Computed values

Within HSE06, the Va_{Si}–Hᵢ center in 3C-SiC [F-43m, cubic] (3C polytype, charge -1, spin 1, about C3v symmetry, nucleus: C with 3 Si at 1.83 Å, with the most spin, mean of 3 alike) is found to have an isotropic ¹³C hyperfine coupling a of 61.6 MHz, an axial ¹³C hyperfine coupling b (A∥ = a + 2b) of 23.2 MHz, a net spin on the atom (in its Voronoi cell) of 0.522 electrons, a net s spin on the atom (in its PAW sphere) of 0.026 electrons and a net p spin on the atom (in its PAW sphere) of 0.267 electrons.